PBEsol on HSE06 geometries gives Si_i in beta-carborundum (3C polytype, charge +2, spin 1, about C3v symmetry, nucleus: C with 4 Si at 1.87 to 1.91 Å, 4.74 Å from the atom with the most spin, mean of 6 alike) (remark: the ground state is unsure; the cell is far too small for this state) a carbon-13 contact hyperfine coupling of 9.09 MHz, a ¹³C anisotropic hyperfine parameter b (A∥ = a + 2b) of 0.03 MHz and an integrated spin magnetization in the atom's Voronoi volume of 0.006 electrons.